Computed values

1. YBaS2F in P4/mmm: r²SCAN+rVV10 electron effective mass in the ab plane 0.29 mₑ, effective electron mass in the c direction 1.7 mₑ
2. InSbO4 in I4_1md: r2SCAN electron effective mass in the ab plane 0.25 mₑ, effective electron mass in the c direction 0.22 mₑ
3. RbYPuBr6 in P-31c: r²SCAN+rVV10 electron effective mass in the ab plane 4.8 mₑ, effective electron mass in the c direction 21 mₑ
4. orthorhombic Ta2CuO6: r2SCAN electron m* (∥ a) 0.81 mₑ, effective electron mass in the c direction 1.3 mₑ, electron effective mass along [010] 2.4 mₑ
5. In4Se3 in Pnnm: r²SCAN+rVV10 electron effective mass along [010] 0.15 mₑ, electron m* (∥ a) 0.17 mₑ, effective electron mass in the c direction 0.19 mₑ
6. C12H16BN6NaS3 in P-1: r²SCAN+rVV10 conduction-band effective mass at 10° from [110] 2.9 mₑ, conduction-band effective mass at 15° from [1−1−1] 5.8 mₑ, conduction-band effective mass at 9° from [1−11] 6.7 mₑ
7. Sr3TbRhO6 in R-3c: r2SCAN electron effective mass in the ab plane 5.8 mₑ, effective electron mass in the c direction 3.6 mₑ
8. PdCrO4 in Cmcm: r2SCAN effective electron mass in the c direction 1.6 mₑ, electron effective mass along [010] 3.3 mₑ, electron m* (∥ a) 4.5 mₑ
9. C13H11NS2 in P-1: r²SCAN+rVV10 conduction-band effective mass at 9° from [101] 3.0 mₑ, conduction-band effective mass at 24° from [10−1] 6.1 mₑ, effective electron mass at 8° to the b* axis 17 mₑ
10. UTl2NaCl6 in C2/m: r²SCAN+U effective electron mass at 8° to the a* axis 0.45 mₑ, electron effective mass along [010] 0.65 mₑ, effective mass of electrons at an angle of 8° to the crystallographic c axis 0.96 mₑ
11. Ba2OF2 in Ibam: r2SCAN effective electron mass in the c direction 0.42 mₑ, electron effective mass along [010] 0.57 mₑ, electron m* (∥ a) 0.62 mₑ
12. C4H6CdClN3O3S in P-1: r²SCAN+rVV10 electron effective mass at 17° from the normal to the ab plane 1.7 mₑ, me* at 22° from a 3.9 mₑ, electron effective mass at 18° from the b axis 9.4 mₑ
13. CaAl2Si6O16 in P1: r2SCAN me* at 13° from a 0.55 mₑ, conduction-band effective mass at 13° from [011] 0.60 mₑ, conduction-band effective mass at 14° from [1−11] 0.61 mₑ
14. SrCo3O(PO4)3 in P21/m: r²SCAN+U me* at 2° from a 20 mₑ
15. Ra3CdNb2O9 in P-3m1: r2SCAN electron effective mass in the ab plane 1.3 mₑ, effective electron mass in the c direction 5.1 mₑ
16. KLiMgS2 in I-4m2: r2SCAN electron effective mass in the ab plane 0.31 mₑ, effective electron mass in the c direction 0.38 mₑ
17. CdAg2Na2Cl6 in C2/m: r2SCAN conduction-band effective mass at 6° from [101] 0.39 mₑ, electron effective mass along [010] 0.41 mₑ, conduction-band effective mass at 4° from [10−1] 0.44 mₑ
18. Ag2H3F6 in C2/c: r2SCAN electron effective mass along [010] 3.9 mₑ, effective mass of electrons at an angle of 3° to the crystallographic c axis 22 mₑ
19. VRb2I5 in Cm: r²SCAN+U+rVV10 effective mass of electrons along the ab-plane normal 20 mₑ
20. Cs2K2HgBi2 in R-3m: r²SCAN+rVV10 electron effective mass in the ab plane 0.27 mₑ, effective electron mass in the c direction 0.28 mₑ
21. Li2VO8P2 in P2_1/c: r²SCAN+U effective electron mass in the c direction 14 mₑ
22. CdTl2F4 in I4/mmm: r2SCAN electron effective mass in the ab plane 0.52 mₑ, effective electron mass in the c direction 0.71 mₑ
23. RbNpS2 in P63/mmc: r²SCAN+rVV10 electron effective mass in the ab plane 0.42 mₑ, effective electron mass in the c direction 0.67 mₑ
24. LiNaGeBr4 in Imma: r²SCAN+rVV10 electron effective mass along [010] 0.29 mₑ, electron m* (∥ a) 0.92 mₑ, effective electron mass in the c direction 1.3 mₑ
25. TaLaO4 in Pbca: r2SCAN electron effective mass along [010] 0.33 mₑ, electron m* (∥ a) 0.51 mₑ
26. Ga2MgBr4 in C2/m: r²SCAN+rVV10 me* at 16° from a 0.78 mₑ, electron effective mass along [010] 0.87 mₑ, electron effective mass at 16° from the normal to the ab plane 1.8 mₑ
27. Sr2NiTeO6 in I4/m: r²SCAN+U electron effective mass in the ab plane 0.44 mₑ, effective electron mass in the c direction 0.34 mₑ
28. NpY3K4Se8 in R-3m: r²SCAN+rVV10 electron effective mass in the ab plane 0.54 mₑ, effective electron mass in the c direction 0.78 mₑ
29. EuNd3O4Cl4 in Pmm2: r2SCAN electron m* (∥ a) 3.0 mₑ
30. Ti6Ba2O13 in C2/m: r²SCAN+U electron effective mass along [010] 2.8 mₑ, me* at 4° from a 11 mₑ, electron effective mass at 4° from the normal to the ab plane 21 mₑ
31. IrRa3O6 in C2/m: r2SCAN electron effective mass along [010] 1.1 mₑ, effective mass of electrons at an angle of 4° to the crystallographic c axis 1.6 mₑ, effective electron mass at 4° to the a* axis 7.4 mₑ
32. GeS in P2_12_12_1: r2SCAN effective electron mass in the c direction 0.20 mₑ, electron effective mass along [010] 0.46 mₑ, electron m* (∥ a) 0.94 mₑ